Computed values

transition-state theory on ωB97M-V//r²SCAN+rVV10 predicts that the reaction [C5H7O2]* + HfCl4 → Cl* + [C5H7O2]HfCl3 at a full inhibitor layer of acetylacetone (enol) (bound by Hacac + NH2* → C5H7O2* + NH3; 3.4 per nm²), less one molecule per cell, on a-Si3N4 with an areal density of 4.3 per nm² for NH2 and 4.3 per nm² for NH (A = 1.16 nm², P = 10 Pa) (remark: not checked against measurements; an unconfirmed saddle; its edge-sharing tetrahedra may be unusually reactive; one patch of a glass that a learned potential made; the slab has a lower form; with estimated vibrations) has a log10 of the rate constant of the reaction from the adsorbed state in s⁻¹ (250 °C) of -6.3.
transition-state theory on ωB97M-V//r²SCAN+rVV10 gives the reaction GeH4 → GeH3* + H* (with the H going to the surface's O) on amorphous Al2O3 with 7.2 OH per nm² (1.11 nm² cell, gas at 10 Pa) (remark: r2SCAN+rVV10 missed its lab check on sticking probabilities; includes a surface proton's move; one patch of a glass that a learned potential made; the slab has a lower form; with estimated vibrations) a log10 of the rate constant of the reaction from the adsorbed state in s⁻¹ (250 °C) of -3.8.
transition-state theory on rev-vdW-DF2//r²SCAN+rVV10 predicts that the reaction [C2H5O]* + RuCp2 → C5H5* + [C2H5O]Ru(C5H5) (RuCp2 = bis(cyclopentadienyl)ruthenium) at a full inhibitor layer of ethanol (bound by EtOH → C2H5O* + ½ H2; 6.7 per nm²), less one molecule per cell, on clean TiN(100) (A = 1.78 nm², P = 10 Pa) (remark: not checked against measurements; a lower path may exist; from a constrained structure, not a true saddle; its electronic state is in doubt; with estimated vibrations) has a log10 of the rate constant of the reaction from the adsorbed state in s⁻¹ (250 °C) of -32.9.
transition-state theory on optB88-vdW//r²SCAN+rVV10 gives the reaction TiCl4 → TiCl3* + Cl* on disordered RuO2 layer on Ru(0001), with 3.8 OH per nm² (a model of ruthenium's native oxide) (1.57 nm² cell, gas at 10 Pa) (remark: r2SCAN+rVV10 missed its lab check on sticking probabilities; a lower path may exist; a structure isn't fully relaxed; its electronic state is in doubt; one patch of a glass that a learned potential made; the reference surface relaxed to a lower form) a log10 of the rate constant of the reaction from the adsorbed state in s⁻¹ (250 °C) of 4.6.
transition-state theory on ωB97M-V//r²SCAN+rVV10 predicts that the reaction Ru(tmm)(CO)3 → Ru(tmm)(CO)2* + CO (Ru(tmm)(CO)3 = tricarbonyl(trimethylenemethane)ruthenium) at a full inhibitor layer of butylphosphonic acid (bound by BuPO3H2 + OH* → PC4H10O3* + H2O; 4.5 per nm²) on m-ZrO2(-111) hydroxylated with 4.5 bridging OH nm⁻² (A = 1.33 nm², P = 10 Pa) (remark: not checked against measurements; a surface atom is drawn up, over an unknown barrier; from a constrained structure, not a true saddle; the reference layer relaxed to a lower form; with estimated vibrations) has a log10 of the rate constant of the reaction from the adsorbed state in s⁻¹ (250 °C) of -68.0.
transition-state theory on optB88-vdW//r²SCAN+rVV10 predicts that the reaction Hf(NMe2)4 → C8H23HfN4* + H* (by C-H scission; Hf(NMe2)4 = tetrakis(dimethylamido)hafnium) at a full inhibitor layer of hexamethyldisilazane (bound by SiMe3(NHSiMe3) → Si2C6H18N* + ½ H2; 1.9 per nm²) on bare Ru(0001) surface (A = 1.57 nm², P = 10 Pa) (remark: not checked against measurements; other bonds change too; with estimated vibrations) has a log10 of the rate constant of the reaction from the adsorbed state in s⁻¹ (250 °C) of 1.5.
transition-state theory on rev-vdW-DF2//r²SCAN+rVV10 predicts that the reaction O-H* + HfCl4 → O-HfCl3* + HCl at a full inhibitor layer of ethanol (bound by EtOH + OH* → C2H5O* + H2O; 5.9 per nm²), less one molecule per cell, on a-HfO2 with a surface OH coverage of 6.7 per nm² (A = 1.19 nm², P = 10 Pa) (remark: not checked against measurements; one patch of a glass that a learned potential made; with estimated vibrations) has a log10 of the rate constant of the reaction from the adsorbed state in s⁻¹ (250 °C) of 1.2.
transition-state theory on optB88-vdW//r²SCAN+rVV10 predicts that the reaction [C4H9S]* + Ru(EtCp)2 → EtCp* + [C4H9S]Ru(EtCp) (Ru(EtCp)2 = bis(ethylcyclopentadienyl)ruthenium) at a full inhibitor layer of butanethiol (bound by BuSH → C4H9S* + ½ H2; 6.1 per nm²), less one molecule per cell, on bare Cu(111) surface (A = 1.48 nm², P = 10 Pa) (remark: not checked against measurements; a higher saddle may lie on the way; an inhibitor lifts off the surface, over an unknown barrier; an unconfirmed saddle; includes a rearrangement of the surface; the top may be a constrained point on the way into the layer; with estimated vibrations) has a log10 of the rate constant of the reaction from the adsorbed state in s⁻¹ (250 °C) of -11.8.
transition-state theory on ωB97M-V//r²SCAN+rVV10 gives the reaction [C4H9O3P]H* + Hf(NMe2)4 → [C4H9O3P]Hf(NMe2)3* + HNMe2 (Hf(NMe2)4 = tetrakis(dimethylamido)hafnium) at a full inhibitor layer of butylphosphonic acid (bound by BuPO3H2 + OH* → PC4H10O3* + H2O; 0.7 per nm²) on methylated a-SiO2 slab modeling SiOCH, bearing 2.8 Si-CH3 groups and 1.4 OH groups per nm² (A = 1.45 nm², P = 10 Pa) (remark: not checked against measurements; from a constrained structure, not a true saddle; one patch of a glass that a learned potential made; the slab may have a lower form; with estimated vibrations) a log10 of the rate constant of the reaction from the adsorbed state in s⁻¹ (250 °C) of 11.4, a log10 of the reverse rate constant in s⁻¹ (250 °C) of -4.6 and a log10 of the reaction probability per collision (250 °C) of -0.5.
transition-state theory on optB88-vdW//r²SCAN+rVV10 predicts that the reaction Mo(NMe2)4 → Mo(NMe2)3* + NMe2* (Mo(NMe2)4 = tetrakis(dimethylamido)molybdenum) at a full inhibitor layer of acetic acid (bound by AcOH → C2H3O* + O* + ½ H2; 3.9 per nm²) on bare Mo(110) surface (A = 1.54 nm², P = 10 Pa) (remark: not checked against measurements; from a constrained structure, not a true saddle; the adsorbed precursor is ionized, so this holds only at about one per cell; the inhibitors move aside, over an unknown barrier; the top may be a constrained point on the way into the layer; with estimated vibrations) has a log10 of the rate constant of the reaction from the adsorbed state in s⁻¹ (250 °C) of -5.9.
transition-state theory on ωB97M-V//r²SCAN+rVV10 gives the reaction RuCpEt(CO)2 → Ru(C5H5)Et(CO)* + CO (RuCpEt(CO)2 = dicarbonyl(cyclopentadienyl)(ethyl)ruthenium) on amorphous Ta2O5 with 4.7 OH per nm² (1.27 nm² cell, gas at 10 Pa) (remark: r2SCAN+rVV10 missed its lab check on sticking probabilities; one patch of a glass that a learned potential made; the saddle may be that of another motion; the slab has a lower form; with estimated vibrations) a log10 of the rate constant of the reaction from the adsorbed state in s⁻¹ (250 °C) of -4.2.
transition-state theory on optB88-vdW//r²SCAN+rVV10 predicts that the reaction HfCl4 → HfCl3* + Cl* at a full inhibitor layer of butanethiol (bound by BuSH → C4H9S* + H*; 5.1 per nm²) on clean (001) surface of C54-TiSi2 (A = 1.57 nm², P = 10 Pa) (remark: not checked against measurements; an unconfirmed saddle; the inhibitors move aside, over an unknown barrier; the slab has a lower form; with estimated vibrations) has a log10 of the rate constant of the reaction from the adsorbed state in s⁻¹ (250 °C) of -13.2.
transition-state theory on optB88-vdW//r²SCAN+rVV10 gives the reaction Si-H* + MoO2Cl2 → Si-Cl* + MoHO2Cl on Si(110) slab with one H adsorbed on each Si atom of the top layer (A = 1.25 nm², P = 10 Pa) (remark: r2SCAN+rVV10 missed its lab check on sticking probabilities; with estimated vibrations) a log10 of the rate constant of the reaction from the adsorbed state in s⁻¹ (250 °C) of -0.8.
transition-state theory on ωB97M-V//r²SCAN+rVV10 gives the reaction EtOH → OEt* + H* (by O-H scission; EtOH = ethanol) on native oxide of molybdenum, modeled as amorphous MoO3 with 4.1 OH per nm² (A = 1.46 nm², P = 10 Pa) (remark: r2SCAN+rVV10 missed its lab check on sticking probabilities; a lower path may exist; one patch of a glass that a learned potential made; with estimated vibrations) a log10 of the rate constant of the reaction from the adsorbed state in s⁻¹ (250 °C) of 1.8.
transition-state theory on rev-vdW-DF2//r²SCAN+rVV10 gives the reaction Ru(PhEt)(Et-chd·H)* + H2 → RuH(PhEt)(Et-chd·H)* + H* (with that H on an atom that held the fragment) on Cu2O(100) with 5.6 bridging OH per nm² (a model of copper's native oxide), carrying the product of O-H* + Ru(PhEt)(Et-chd) → O-Ru(PhEt)(Et-chd·H)* (A = 1.43 nm², P = 10 Pa) (remark: not checked against measurements; a lower path may exist; with estimated vibrations) a log10 of the rate constant of the reaction from the adsorbed state in s⁻¹ (250 °C) of 0.8.
transition-state theory on optB88-vdW//r²SCAN+rVV10 predicts that the reaction HfCp(OMe)3 → Hf(C5H5)(OMe)2* + OMe* (HfCp(OMe)3 = (cyclopentadienyl)trimethoxohafnium) on amorphous WO3 surface bearing 4.1 OH groups per square nanometer, a model of the native oxide on W metal (A = 1.46 nm², P = 10 Pa) (remark: r2SCAN+rVV10 missed its lab check on sticking probabilities; a lower path may exist; a structure isn't fully relaxed; one patch of a glass that a learned potential made; other bonds change too; the adsorbed molecule has a nearly broken bond; with estimated vibrations) has a log10 of the rate constant of the reaction from the adsorbed state in s⁻¹ (250 °C) of 8.7.